Simulation summary

At the BLYP level, the (010) surface of NbW (Cmmm) (4.6 Å film) (remark: doubtful: it includes the strain energy of another functional's geometry) shows a surface energy of 2.15 J/m2.

At the PET-OMAD-S+D3(BJ) (machine-learned potential) level, a B1 magnesium sulfide(001) slab (slab thickness = 5.2 Å) shows a surface energy of 0.74 J/m2.

According to SevenNet-l3i5 (machine-learned potential), the (0001) surface of A-type Lu2O3 (P-3m1) (11.4 Å film) has a surface energy of 0.76 J/m2.

According to PBEsol, the (100) surface of Te2Se (C2) (18.0 Å film) has a surface energy of 0.23 J/m2.

At the PET-OMat-S (machine-learned potential) level, the (11-20) surface of WC-type VN (P-6m2) (8.1 Å film) shows a surface energy of 3.11 J/m2.

According to PW91, an orthorhombic IrNi$_{2}$Cu(110) slab (#47) (slab thickness = 6.3 Å) has a surface energy of 2.24 J/m2.

As measured, Al (fcc, Fm-3m) has a mean surface energy of 1.169 J/m² (polycrystal, ultrasonic measurement). At the PBEsol level, an aluminum(110) slab (slab thickness = 5.6 Å) shows a surface energy of 1.09 J/m2.

At the PBEsol level, a tetragonal Fe$_{2}$Co$_{3}$(001) slab (#139) (slab thickness = 21.3 Å) (remark: doubtful: it includes the strain energy of another functional's geometry) shows a surface energy of 2.76 J/m2.

At the SevenNet-0 (machine-learned potential) level, a rhombohedral HfZrCN(11$\bar{2}$0) slab (#160) (slab thickness = 8.1 Å) shows a surface energy of 2.58 J/m2.

According to PET-OMAD-S (machine-learned potential), a trigonal ordered GaP$_{0.5}$As$_{0.5}$(11$\bar{2}$0) slab (#156) (slab thickness = 4.0 Å) has a surface energy of 0.60 J/m2.

According to PBEsol, a trigonal ordered Ga$_{0.75}$Al$_{0.25}$As(11$\bar{2}$0) slab (#156) (slab thickness = 8.1 Å) (remark: doubtful: it includes the strain energy of another functional's geometry) has a surface energy of 0.65 J/m2.

At the PBEsol level, the (11-20) surface of GaAl4P2Sb3 (R3m) (6.2 Å film) shows a surface energy of 0.66 J/m2.

At the PBE level, a rhombohedral germanium monosulfide(11$\bar{2}$0) slab (#160) (slab thickness = 5.6 Å) shows a surface energy of 0.28 J/m2.

According to r2SCAN+D3(BJ), a trigonal Ga$_{2}$AlAs$_{3}$(11$\bar{2}$0) slab (#156) (slab thickness = 4.0 Å) (remark: doubtful: it includes the strain energy of another functional's geometry) has a surface energy of 0.73 J/m2.

At the vdW-DF-C09 level, a β-TaNO(001) slab (slab thickness = 7.7 Å) (remark: doubtful: it includes the strain energy of another functional's geometry) shows a surface energy of 2.19 J/m2.

According to r²SCAN, a cubic PdAl$_{2}$(311) slab (#225) (slab thickness = 5.3 Å) has a surface energy of 1.68 J/m2.

At the PET-MAD-S 1.6+D3(BJ) (machine-learned potential) level, a cuprite-type silver oxide(111) slab (slab thickness = 10.9 Å) shows a surface energy of 0.83 J/m2.

According to LDA, a monoclinic Y$_{2}$Sc$_{2}$InN$_{5}$(100) slab (#12) (slab thickness = 4.7 Å) has a surface energy of 3.11 J/m2.

According to PBE, an orthorhombic BaSrPt$_{2}$Sb$_{6}$(110) slab (#38) (slab thickness = 5.3 Å) has a surface energy of 0.21 J/m2.

At the PBEsol level, the (010) surface of Li2GaAlO4 (C2/m) (4.3 Å film) shows a surface energy of 2.02 J/m2.

At the r2SCAN+D3(BJ) level, an aluminum antimonide(110) slab (slab thickness = 4.4 Å) shows a surface energy of 0.65 J/m2.

At the PBE level, an epsilon-Ag$_{3}$Sn(100) slab (slab thickness = 4.8 Å) (remark: doubtful: it includes the strain energy of another functional's geometry) shows a surface energy of 0.66 J/m2.

According to MEAM (force field), an orthorhombic CoFe(100) slab (#65) (slab thickness = 7.0 Å) has a surface energy of 2.45 J/m2.

At the PBEsol level, a Pt2Mo-type VNi$_{2}$(010) slab (slab thickness = 3.5 Å) shows a surface energy of 3.22 J/m2.